Calculated properties

Within PBEsol+DMFT, cubic ordered Hf0.5Ti0.5Cr2 (space group No. 216) (1 + 1 superlattice) is found to have a calculated Eg of 0.00 eV.

Within HSE, hexagonal BaAg2 (space group No. 191) is found to have a calculated Eg of 0.00 eV.

Within r2SCAN-L, Zr2TeSe (space group P21/c) (2 + 2 superlattice) is found to have a calculated Eg of 0.00 eV.

rutile SnO2 (space group No. 136) was studied in r2SCAN0, where its calculated Eg equals 4.13 eV. In the lab, SnO2 (P42/mnm) shows a band gap of 3.6 eV (n-type).